DFT results

[BEEF-vdW] MgZnSe₂ [I4̄2d, tetragonal]: energy of formation = -1.0 eV/atom
[HSE06] Al₄AsS₃ [I4/mmm, tetragonal], +2.4% [001] uniaxial strain (remark: without LO-TO splitting): top optical phonon = 302 cm-1
[r2SCAN] LiLu2RuO6 [P21/c], -2.4% uniaxial strain along [010], other dimensions held: largest spin moment on one atom = 1.748 μB, energy relative to the unstrained cell = 5.592 meV/atom, uniaxial stress, positive in tension = -6.948 GPa
[HSE06] La₂Au₃Ga [Pmm2, orthorhombic]: lowest optical phonon at the zone centre (negative if imaginary) = 54.65 cm⁻¹
[WC] CaMgAgAuZn [C222₁, orthorhombic]: density of states within about 0.2 eV of the Fermi level = 0.488 states/eV per atom
[GFN1-xTB (tight binding)] Si₃GeSn₂ [I4̄m2, tetragonal], (001) in-plane biaxial strain of +2%: volume = 26 Å³/atom
[HSE06] Ag₂ZnSnS₂Se₂ [Fmm2, orthorhombic]: theoretical band gap = 0.9 eV
[PBEsol] NaBrCl₂ [P6₃/mmc, hexagonal]: static permittivity = 8